intermetallic Al₈Mo₃ [C2/m, no. 12], Al-rich by 0.2 at.%, β = 101° | RPBE + transition-state theory with r2SCAN vibrations (remark: the same calculation in r2SCAN missed its lab check on diffusion in compounds; a lower path may exist) | diffusion activation energy Q of Mo along [100] for net transport, not tracer diffusion, at 300 °C: 4.29 eV | log10 D_Mo (cm²/s) at 100 °C, ∥ a, net transport, not tracer: -60.0 | log10 D_Mo (cm²/s) at 300 °C, ∥ a, net transport, not tracer: -39.8 | log10 D_Mo (cm²/s) at 400 °C, ∥ a, net transport, not tracer: -34.2
trimolybdenum silicide (Mo₃Si) [Pm3̄n, no. 223], Mo-rich by 0.2 at.% | PBEsol + transition-state theory with r2SCAN vibrations (remark: the same calculation in r2SCAN missed its lab check on diffusion in compounds; a lower path may exist) | diffusion activation energy Q of Mo for net transport, not tracer diffusion, at 300 °C: 3.93 eV | log₁₀ of the Mo diffusivity for net mass transport (not the tracer diffusivity) in cm²/s at 100 °C: -53.7 | log₁₀ of the Mo diffusivity for net mass transport (not the tracer diffusivity) in cm²/s at 300 °C: -35.2 | log₁₀ of the Mo diffusivity for net mass transport (not the tracer diffusivity) in cm²/s at 400 °C: -30.0
intermetallic Mo₃Al [Pm3̄n, no. 223], exactly stoichiometric | RPBE + transition-state theory with r2SCAN vibrations (remark: the same calculation in r2SCAN missed its lab check on diffusion in compounds; a lower path may exist) | diffusion activation energy Q of Mo for net transport, not tracer diffusion, at 300 °C: 4.38 eV | log₁₀ of the Mo diffusivity for net mass transport (not the tracer diffusivity) in cm²/s at 100 °C: -60.0 | log₁₀ of the Mo diffusivity for net mass transport (not the tracer diffusivity) in cm²/s at 300 °C: -39.3 | log₁₀ of the Mo diffusivity for net mass transport (not the tracer diffusivity) in cm²/s at 400 °C: -33.6
intermetallic Al₅Mo [R3̄c, no. 167], Mo-rich by 0.2 at.% | PBEsol + transition-state theory with r2SCAN vibrations (remark: the same calculation in r2SCAN missed its lab check on diffusion in compounds; a lower path may exist) | diffusion activation energy Q of Mo in the c direction at 300 °C (net atomic transport, not tracer): 2.65 eV | base-10 logarithm of the net-transport diffusion coefficient of molybdenum along [001], as distinct from its tracer value, in cm²/s at 100 °C: -39.3 | base-10 logarithm of the net-transport diffusion coefficient of molybdenum along [001], as distinct from its tracer value, in cm²/s at 300 °C: -26.8 | base-10 logarithm of the net-transport diffusion coefficient of molybdenum along [001], as distinct from its tracer value, in cm²/s at 400 °C: -23.3